Calculated properties

## bare Co(0001), surface Co atom (bonded to 9 Co, and to O of the adsorbate; 0.1 Å above the adsorbate-free surface's top heavy atom; one of 3 alike) beside the adsorbed product of the step MoO2Cl2 → MoO2Cl* + Cl*, coverage 1.19 per nm²
PBEsol ΔSCF on r2SCAN+rVV10 geometries results
remark: its lab check passed, but had no case like this; its calibration, in a metal, may not carry over; the product may have lower forms; about the mean of a spin-split line
core-level Co 2p3/2 binding energy (from the Fermi level, calibrated to one measured line): 778.17 eV